Computed values

When one impact of a neutral 25 eV Ar atom on pristine copper (100) surface (at normal incidence, lateral offsets 0.95 Å and 1.75 Å from two Cu atoms at the top, surface at 0 K) is calculated with PBEsol molecular dynamics (remark: not checked against measurements; one trajectory, not a mean), the largest depth attained by Ar along the inward normal from the uppermost host atom (negative above it) is -0.44 Å and the max. target-atom recoil energy is 9.24 eV.